Task: estimate the r2SCAN result for substitutional W on the Al site at the Σ7(321)[-111] symmetric tilt grain boundary in CsCl-type NiAl (3.26 solute atoms per nm²).
Answer: shortest W-Ni distance 2.46 Å, shortest W-Al distance 2.71 Å, Bader charge of the W solute 0.32 e and expansion normal to the boundary, relative to the clean one 0.03 Å